Simulation summary

We ran PBE on InAgRbCsCl₆ in F-43m, #216 (remark: doubtful) and found that its hole effective mass (harmonic mean over directions) is 0.692 m_0.

We ran r²SCAN+rVV10 on a (1 1 0)-oriented NiCoRu₂ surface in Pmmm, #47 (d_slab = 8.4 Å) (remark: doubtful) and found that its net magnetization is 0.53 μB per atom.

We ran LDA on Co₂CaS₄ in Fd-3m, #227 and found that its m_e* is 0.58 m_0.

When the (110) surface of chalcopyrite ZnGeAs2 in I-42d (10.2 Å film) is calculated with PET-OMat-S (machine-learned potential), the specific surface energy is 0.56 J m⁻².